At the the study of a defect (r²SCAN, against HSE06's band edges) level, Hᵢ in Ca1 O8 Si3 Zn1 [P1̄] shows a defect formation energy (DFE) with EF at the center of the band gap, under defect-favoring growth conditions of 0.98 eV.

According to DD-RSH-CAM with spin-orbit coupling, barium tetragermanate-type BaSi₄O₉ [P321] has a calculated smallest vertical gap relative to the band gap Eg, both from DD-RSH-CAM of 0.00 eV.

At the r2SCAN meta-GGA level, Y2ZnGe3 [Pnma] shows a ΔEf of -0.7 eV per atom.

At the r2SCAN meta-GGA level, CeMg₂Ni₉ intermetallic [R3̄m] shows a magnetic moment per atom of 0.2 μB per atom.

According to RPBE, a (114)-oriented surface of Ti₄NbIn₃ intermetallic [I4/mmm] (slab: large) has an adsorption energy of atomic fluorine at the GGA-RPBE level of -2.20 eV.

According to HSE06 hybrid DFT, CNGS (Ca₃Ga₃NbSi₂O₁₄) has a calculated band gap of 5.4 eV.

According to r2SCAN meta-GGA, SmNb2N4 [Cmcm] (remark: 4f moments left out) has a magnetic moment per atom of 0.0 μB per atom.

At the r2SCAN meta-GGA level, Nb2OsB2 [P4/mnc] shows a V/N of 12 Å³/atom.